Calculated properties

rev-vdW-DF2 run on Br6Cs2Ta(110) slab (Fm-3m), 7.5 Å film finished: near-Fermi-level density of states (DOS, window half-width ≈ 0.2 eV) = 1.320 states/eV per atom
PBEsol run on Ag6Pd2Pt(100) slab (C2/m), 8.4 Å film finished: near-Fermi-level density of states (DOS, window half-width ≈ 0.2 eV) = 0.356 states/eV per atom
PBEsol run on IrRhZn4Si2, (11-20) film, about 8 Å thick finished: near-Fermi-level density of states (DOS, window half-width ≈ 0.2 eV) = 0.308 states/eV per atom
r2SCAN run on Pd3Te2, (010)-oriented film, about 11 Å thick finished: near-Fermi-level density of states (DOS, window half-width ≈ 0.2 eV) = 0.591 states/eV per atom
PBEsol run on TiNi4 (I4/m), (110) surface, 15.9 Å film finished: near-Fermi-level density of states (DOS, window half-width ≈ 0.2 eV) = 1.194 states/eV per atom
BEEF-vdW run on C2OTi3(010) slab (C2/m), 13.6 Å film finished: near-Fermi-level density of states (DOS, window half-width ≈ 0.2 eV) = 0.427 states/eV per atom
HISS+SOC run on Al2Cu2Pt (P3m1) finished: near-Fermi-level density of states (DOS, window half-width ≈ 0.2 eV) = 0.260 states/eV per atom
r2SCAN run on Co5Cr(010) slab (Amm2), 7.4 Å film (remark: doubtful) finished: near-Fermi-level density of states (DOS, window half-width ≈ 0.2 eV) = 0.873 states/eV per atom, degree of spin polarisation around E_F = -53.49 %, largest on-site spin moment = 3.138 μ_B
PBEsol run on iron (Fe) (Fm-3m), (001) slab, 3.4 Å film finished: near-Fermi-level density of states (DOS, window half-width ≈ 0.2 eV) = 0.878 states/eV per atom, degree of spin polarisation around E_F = -39.73 %
PBEsol run on CuHfPdSi2(100) slab (I-4m2), 3.8 Å film finished: near-Fermi-level density of states (DOS, window half-width ≈ 0.2 eV) = 0.565 states/eV per atom
LDA run on Ge3Si3Ta2Ti(001) slab (C2), 20.0 Å film finished: near-Fermi-level density of states (DOS, window half-width ≈ 0.2 eV) = 0.505 states/eV per atom
mBEEF run on NiAu8 (I4/mmm) finished: near-Fermi-level density of states (DOS, window half-width ≈ 0.2 eV) = 0.373 states/eV per atom
HSEsol+SOC run on BaSrRhGe (R3m), (11-20) surface, 8.6 Å film finished: near-Fermi-level density of states (DOS, window half-width ≈ 0.2 eV) = 0.498 states/eV per atom
PBEsol run on CrMoN4W2(11-20) slab (P-6m2), 4.2 Å film finished: near-Fermi-level density of states (DOS, window half-width ≈ 0.2 eV) = 0.441 states/eV per atom
r2SCAN run on BaBiGePt2(100) slab (P21/m), 19.1 Å film finished: near-Fermi-level density of states (DOS, window half-width ≈ 0.2 eV) = 0.446 states/eV per atom
PBEsol run on Ni3Rh(111) slab (Pm-3m), 6.2 Å film finished: near-Fermi-level density of states (DOS, window half-width ≈ 0.2 eV) = 1.682 states/eV per atom, degree of spin polarisation around E_F = -55.94 %, largest on-site spin moment = 0.871 μ_B
PBEsol run on AgCaGe2(010) slab (Pnma), 10.8 Å film finished: near-Fermi-level density of states (DOS, window half-width ≈ 0.2 eV) = 0.390 states/eV per atom
vdW-DF3-opt2 run on Hf4N5Ti(001) slab (I4/m), 8.9 Å film finished: near-Fermi-level density of states (DOS, window half-width ≈ 0.2 eV) = 0.446 states/eV per atom
HSE06 run on NSc2Sn, (11-20)-oriented film, about 10 Å thick (on the ordered crystal's own axes) finished: near-Fermi-level density of states (DOS, window half-width ≈ 0.2 eV) = 0.361 states/eV per atom
optB86b-vdW+SOC run on Au3Mg2Ti (P4/mmm) finished: near-Fermi-level density of states (DOS, window half-width ≈ 0.2 eV) = 0.549 states/eV per atom, largest on-site spin moment = 0.674 μ_B, maximum magnitude of the site-projected orbital moment = 0.012 μ_B
PBEsol run on Ni6Zn8Ga (R-3), (0001) surface, 9.7 Å film finished: near-Fermi-level density of states (DOS, window half-width ≈ 0.2 eV) = 0.618 states/eV per atom
r2SCAN+SOC run on Ga3Ti2 (P4/m) finished: near-Fermi-level density of states (DOS, window half-width ≈ 0.2 eV) = 0.496 states/eV per atom
PBEsol run on Zr2RuGe2 (P4/mbm) finished: near-Fermi-level density of states (DOS, window half-width ≈ 0.2 eV) = 0.348 states/eV per atom, modulus of rigidity (Hill average) = 82.78 GPa, isotropic Young's modulus in the Voigt–Reuss–Hill (VRH) scheme = 213.5 GPa, stiffness matrix element C11 = 248.1 GPa, stiffness matrix element C12 = 169.1 GPa, stiffness matrix element C13 = 114.0 GPa
LDA run on CoGeMn(10-10) slab (P63/mmc), 3.5 Å film finished: near-Fermi-level density of states (DOS, window half-width ≈ 0.2 eV) = 1.117 states/eV per atom, degree of spin polarisation around E_F = -48.89 %, largest on-site spin moment = 2.901 μ_B
optB88-vdW run on Ba2As (I4/mmm), (100) surface, 7.4 Å film finished: near-Fermi-level density of states (DOS, window half-width ≈ 0.2 eV) = 0.664 states/eV per atom
r2SCAN run on Al2InIr2NiTi3(010) slab (Amm2), 12.5 Å film finished: near-Fermi-level density of states (DOS, window half-width ≈ 0.2 eV) = 0.734 states/eV per atom
vdW-DF2 run on In3GaP2Sb2 (R3m) finished: near-Fermi-level density of states (DOS, window half-width ≈ 0.2 eV) = 0.042 states/eV per atom
PBEsol run on AlCuIrTi(110) slab (F-43m), 4.3 Å film finished: near-Fermi-level density of states (DOS, window half-width ≈ 0.2 eV) = 1.291 states/eV per atom
HSE12s run on Hf6GaBi2 (P-62m), (10-10) surface, 13.1 Å film finished: near-Fermi-level density of states (DOS, window half-width ≈ 0.2 eV) = 0.693 states/eV per atom
r2SCAN run on FeSc5 (C2/m) finished: near-Fermi-level density of states (DOS, window half-width ≈ 0.2 eV) = 1.055 states/eV per atom
BEEF-vdW run on Ca2O6RhRu(110) slab (C2/m), 11.9 Å film (remark: doubtful) finished: near-Fermi-level density of states (DOS, window half-width ≈ 0.2 eV) = 0.530 states/eV per atom, degree of spin polarisation around E_F = -6.52 %, largest on-site spin moment = 0.855 μ_B
r2SCAN run on Ir2Al8Ge (C2/m), (010) surface, 21.4 Å film finished: near-Fermi-level density of states (DOS, window half-width ≈ 0.2 eV) = 0.284 states/eV per atom